Simulation summary

Crystal & Case & Theory & Remark & Hf 4f7/2 binding energy (referenced to the vacuum level of the adsorbate-free surface, calibrated to one measured line) [eV] \\
\hline
aminated monoclinic HfO2(001), with 3.8 bridging NH2 and 3.8 bridging OH per nm² & surface Hf atom (bonded to 6 O, and to O of the adsorbate; 1.6 Å below the adsorbate-free surface's top heavy atom) beside reacted CO2 (turned into CH2NO2 (with NH2 from the slab, on Hf)), coverage 0.95 per nm² & r2SCAN ΔSCF on r2SCAN+rVV10 geometries & its lab check passed, but had no case like this; the surface is metastable, as it has a lower form; its calibration, in a metal, may not carry over; other products may be lower; less sure for a transition metal in a compound & 21.08 \\